DFT results

1. Mg-Ag compound MgAg₅ (F4̄3m): HSE average volume per atom 19.4 Å³/atom
2. NbTiSi (niobium titanium silicide) (P6̄2m): HISS DOS within ~0.2 eV of EF 0.363 states/eV per atom